[DFT-PBEsol] tetragonal Co2AgPd2Si5 [P4mm]: ΔE_f = -0.3 eV per atom
[WC] tetragonal TaNb4VN6 [P4/mmm]: electronic DOS in a window of about ±0.4 eV centered on the Fermi energy = 0.511 states/eV per atom, spin polarization near the Fermi level = 8.37 %, largest local magnetic moment (spin contribution) = 1.047 μ_B